Calculated properties

crystal & space group & functional & result \\
\hline
tetragonal AcNbON$_{2}$ & P4mm & r2SCAN meta-GGA & in-plane (ab) hole effective mass 0.66 m0 \\
NiGa2MoO6 & C2/c & r2SCAN+U & effective mass of holes in a direction inclined at 18° to [101] 11 m0; b-axis hole mass m$_{h}$,b 22 m0; effective mass of holes in a direction inclined at 16° to [10$\bar{1}$] 23 m0 \\
orthorhombic Ce$_{4}$O$_{3}$Cl$_{4}$ & Pmm2 & r2SCAN+U & c-axis hole effective mass 2.6 m0; m$_{h}$* along a 5.6 m0; b-axis hole mass m$_{h}$,b 8.7 m0 \\
rhombohedral ordered Cd$_{0.5}$Zn$_{0.5}$Te & R3m & r2SCAN+rVV10 & in-plane (ab) hole effective mass 0.38 m0; c-axis hole effective mass 1.3 m0 \\
CoTi4(PO4)6 & R-3 & r2SCAN+U & in-plane (ab) hole effective mass 1.5 m0; c-axis hole effective mass 18 m0 \\
CsRbGeO2Se & C2/m & r2SCAN+rVV10 & hole mass 6° off the ab-plane normal 2.3 m0; b-axis hole mass m$_{h}$,b 8.1 m0; effective hole mass along a direction 6° from the a axis 9.1 m0 \\
rhombohedral MgNiGa$_{4}$O$_{8}$ & R3m & r2SCAN+U & in-plane (ab) hole effective mass 6.4 m0; c-axis hole effective mass 40 m0 \\
F8Tl3U & I4/mmm & r2SCAN+U & in-plane (ab) hole effective mass 2.7 m0 \\
tetragonal Mg$_{2}$RhH$_{5}$ & P4/nmm & r2SCAN meta-GGA & in-plane (ab) hole effective mass 2.7 m0; c-axis hole effective mass 2.5 m0 \\
tetragonal Cs$_{2}$TlZrOF$_{5}$ & I4mm & r2SCAN meta-GGA & in-plane (ab) hole effective mass 8.8 m0; c-axis hole effective mass 0.39 m0 \\
orthorhombic PbGdCuS$_{3}$ & Cmcm & r2SCAN meta-GGA & m$_{h}$* along a 1.5 m0; b-axis hole mass m$_{h}$,b 1.7 m0; c-axis hole effective mass 6.0 m0 \\
Li3PuS4 & P2/c & r2SCAN meta-GGA & b-axis hole mass m$_{h}$,b 0.99 m0; effective mass of holes in a direction inclined at 4° to [101] 1.1 m0; effective mass of holes in a direction inclined at 3° to [10$\bar{1}$] 15 m0 \\
BaBr4Co & I41/amd & r2SCAN+U+rVV10 & in-plane (ab) hole effective mass 21 m0; c-axis hole effective mass 6.6 m0 \\
tetragonal CuMoSbO$_{6}$ & P4$_{2}$nm & r2SCAN+U & in-plane (ab) hole effective mass 5.2 m0; c-axis hole effective mass 12 m0 \\
FrLiCdO2 & C2/m & r2SCAN meta-GGA & c-axis hole effective mass 1.6 m0; b-axis hole mass m$_{h}$,b 2.5 m0; hole effective mass perpendicular to the bc plane 9.9 m0 \\
monoclinic La$_{2}$Hf$_{2}$O$_{7}$ & P2$_{1}$ & r2SCAN meta-GGA & b-axis hole mass m$_{h}$,b 8.8 m0; effective mass of holes in a direction inclined at 17° to [101] 9.3 m0; effective mass of holes in a direction inclined at 12° to [10$\bar{1}$] 13 m0 \\